Compound & Method & Remark & Result \\
\hline
Cmcm NiB(010) on P-4m2 AlGaAs2(100) [zincblende (110)] & r²SCAN+rVV10 & this method failed a lab check: work of separation & work of separation per unit area 1.33 J m-2 \\
Pmn21 Cu2HgSiS4(110) on P63mc GaN(10-10) & r²SCAN+rVV10 & - & work of separation per unit area 0.75 J m-2; closest atomic contact across the interface 1.98 Å; interface dipole potential step ΔV 0.56 eV \\
Ti₃B₄(001) (Immm) on InSe(0001) (R3m) & r²SCAN+rVV10 & this method failed a lab check: work of separation & work of separation per unit area 1.64 J m-2 \\
La₂TiO₅(001) (Pnma) on LaN(100) (Fm3̄m) & r²SCAN+rVV10 & - & work of separation per unit area 1.62 J m-2; closest atomic contact across the interface 1.96 Å; interface dipole potential step ΔV -0.03 eV \\
C2/c LuNbO4(22-1) on R-3m Ca2PI(0001) & r²SCAN+rVV10 & - & work of separation per unit area 0.62 J m-2; closest atomic contact across the interface 2.44 Å; interface dipole potential step ΔV 0.04 eV \\
I4/mmm TiAl3(112) on P-3m1 La2O3(01-11) & r²SCAN+rVV10 & this method failed a lab check: work of separation & work of separation per unit area 1.30 J m-2 \\
TiAl(101) deposited on diamond-structured C(111) & r²SCAN+rVV10 & this method failed its lab check & interface separation energy 2.18 J m-2; W_ad (capped at 2γ_metal) 2.18 J m-2; contact angle θ 86 ° \\
Cd(0001) deposited on W₂C(111) & r²SCAN+rVV10 & - & interface separation energy 2.20 J m-2; W_ad (capped at 2γ_metal) 0.92 J m-2; contact angle θ 0 °; interfacial spacing d 1.72 Å \\
NbPd₃(112) (I4/mmm) on BN(110) (F4̄3m) & r²SCAN+rVV10 & this method failed a lab check: work of separation & work of separation per unit area 1.89 J m-2 \\
GeAsSe(001) (Pnna) on NaH(100) (Fm3̄m) & r²SCAN+rVV10 & - & work of separation per unit area 0.20 J m-2; closest atomic contact across the interface 3.09 Å; interface dipole potential step ΔV 0.14 eV \\
Pt(111) deposited on Sr-terminated SrHfO₃(101) & r²SCAN+rVV10 & this method failed a lab check: a work of adhesion's change between two substrates & interface separation energy 1.23 J m-2; W_ad (capped at 2γ_metal) 1.23 J m-2; contact angle θ 114 ° \\
P6/mmm TaB2(10-11) on C2/m TaAs2(10-1) & r²SCAN+rVV10 & - & work of separation per unit area 1.38 J m-2; closest atomic contact across the interface 2.07 Å; work function difference (film minus the substrate) -0.57 eV \\
Sn(100) deposited on β-gallia-structured Ga₂O₃(010) & r²SCAN+rVV10 & this method failed a lab check: a work of adhesion's change between two substrates & interface separation energy 1.18 J m-2; W_ad (capped at 2γ_metal) 1.18 J m-2; contact angle θ 10 ° \\
P63/mmc C(0001) on Cmcm InPO4(112) & r²SCAN+rVV10 & this method failed a lab check: work of separation & work of separation per unit area 0.25 J m-2 \\
Fm-3m HfB12(100) on P4/nmm WO3(001) & r²SCAN+rVV10 & this method failed a lab check: work of separation & work of separation per unit area 1.48 J m-2 \\
Pd(111) deposited on Si-terminated La₂SiO₅(010) & r²SCAN+rVV10 & this method failed a lab check: a work of adhesion's change between two substrates & interface separation energy 0.99 J m-2; W_ad (capped at 2γ_metal) 0.99 J m-2; contact angle θ 118 ° \\